Calculated properties

free-standing α-Ga2O3 in the corundum structure (R-3c, (10-10) slab, thickness = 6 cation layers), indexed with a = 5.0 Å, b = 5.0 Å, c = 13.4 Å, no adsorbates | r2SCAN+rVV10 (remark: not checked against measurements) | σ_surf along the 4.99 Å cell vector (tension-positive convention): 0.74 N/m | surface stress component perpendicular to the 4.99 Å axis (positive in tension): -0.94 N/m | absolute off-diagonal component of the surface stress tensor, with one axis along the 4.99 Å cell edge: 0.00 N/m